{"compound": "reaction Ru(hfac)2(CO)2* → Ru(CF3C(O)CC(CF3)O)(hfac)(CO)2* + H* on Ru(0001) precovered with 0.6 hfac per nm²", "system": "1.59 nm² cell, hfac: hexafluoroacetylacetonate", "method": "r²SCAN+rVV10//rev-vdW-DF2", "remark": "the same calculation in rev-vdW-DF2 missed its lab check on clean surfaces' barriers; an adsorbed state may be short-lived", "E_TS − E_IS, with the adsorbed reactant as initial state [eV]": 0.90}
{"compound": "zircon-type ZrSiO4", "system": "Y atom occupying a Zr lattice site (Y_Zr), charge +1, spin 1, about C1 symmetry, nucleus: O with 1 Si at 1.66 Å and 2 Zr at 2.13 to 2.81 Å, 5.08 Å from the atom with the most spin", "method": "hybrid DFT (HSE06)", "smallest-magnitude principal value of the ¹⁷O hyperfine tensor [MHz]": 17.0, "principal component of A(¹⁷O) with the second-largest magnitude [MHz]": 17.5, "largest-magnitude principal value of the ¹⁷O hyperfine tensor [MHz]": -118, "A_iso^core(¹⁷O) [MHz]": 38.1}